MoHCp(CO)3 adsorbed on Mo(110) precovered with 9.1 CO per nm², slab cell with a surface area of 1.75 nm² by rev-vdW-DF2 -> net Bader charge on the adsorbate -2.13 e, work function change on adsorption -0.63 eV, highest harmonic wavenumber of the adsorbate 3163 cm-1
CH3CH(CH3)NC(CH3)N adsorbed on the Al/Ni-terminated (110) surface of NiAl precovered with Al at 12.8 nm⁻², slab cell with a surface area of 0.94 nm² by rev-vdW-DF2 (remark: the surface itself rearranges) -> net Bader charge on the adsorbate -1.79 e, work function change on adsorption -1.24 eV, highest harmonic wavenumber of the adsorbate 3042 cm-1
SiH3(NMe2) adsorbed on bare TaC(100), coverage 0.78 per nm², intact by r²SCAN+rVV10 -> net Bader charge on the adsorbate 0.14 e, work function change on adsorption -0.30 eV
CH3CH2OH adsorbed on Ir(111) precovered with 1.9 hfac per nm², 1.61 nm² cell, hfac: hexafluoroacetylacetonate by rev-vdW-DF2 -> net Bader charge on the adsorbate 0.19 e, work function change on adsorption -0.40 eV, highest harmonic wavenumber of the adsorbate 3219 cm-1